DFT results

With r²SCAN+rVV10, we obtain for the (001) surface plane of TiK3Te3 [No. 64] an ionization potential of 2.93 eV.
With r²SCAN+rVV10, we obtain for the (20-1) surface of In2AlTe3 [C2/m] an ionization potential of 5.11 eV.
With r²SCAN+U+rVV10, we obtain for the (011) surface plane of VZnCuO4 [No. 24] an ionization potential of 5.41 eV.
Calculations on the (0001) surface plane of TiScO3 [No. 148] with r2SCAN yield an ionization potential of 3.19 eV.
Calculations on the (210) surface plane of Mg4CN4 [No. 62] with r2SCAN yield an ionization potential of 3.98 eV.
Calculations on the (01-11) surface plane of Be2CaP2 [No. 164] with r2SCAN yield an ionization potential of 3.89 eV.
Calculations on the (110) surface of CsAsTe [I-4] with r²SCAN+rVV10 yield an ionization potential of 3.85 eV.
Calculations on the (111) surface plane of TiO2-II [No. 60] with r2SCAN yield an ionization potential of 7.54 eV. Measurements on TiO2 (anatase, I41/amd) find an ionisation energy of 7.3 eV (valence band maximum relative to vacuum).